crystal; space group; functional; calculated smallest direct gap [eV]
Ca4AsPO; I4mm; M05-2X; 4.678